Simulation summary

1. GeBSe4 [#88]: r2SCAN+rVV10 imaginary dielectric function ε_2 (interband only) at 0.5 eV 3.7, imaginary dielectric function ε_2 (interband only) at 0.75 eV 0.89, imaginary dielectric function ε_2 (interband only) at 1 eV 0.45, imaginary dielectric function ε_2 (interband only) at 1.25 eV 0.48, imaginary dielectric function ε_2 (interband only) at 1.5 eV 0.77, imaginary dielectric function ε_2 (interband only) at 2 eV 1.3
2. SrPtZn2Al [#44]: r2SCAN meta-GGA imaginary dielectric function ε_2 (interband only) at 0.5 eV 76, imaginary dielectric function ε_2 (interband only) at 0.75 eV 48, imaginary dielectric function ε_2 (interband only) at 1 eV 41, imaginary dielectric function ε_2 (interband only) at 1.25 eV 35, imaginary dielectric function ε_2 (interband only) at 1.5 eV 28, imaginary dielectric function ε_2 (interband only) at 2 eV 15